1. Be-substituted GaAlAs$_2$ (P-4m2, 3.12% of Al atoms replaced, dopant density 3.4×10²⁰ cm⁻³), chemically ordered alloy, periodic neutral impurities, r2SCAN lattice of the undoped host, spin-orbit coupling neglected: TASK on r²SCAN geometries (remark: the same calculation in HSE06 missed its lab check) computed host band gap change from the same number of free holes alone (jellium countercharge, no dopant atoms) 0.007 eV, hole effective mass from the plasma frequency (undoped host in jellium, same p) 0.465 m₀, unscreened plasma energy of the pristine host with as many holes and a uniform compensating background charge 1.01 eV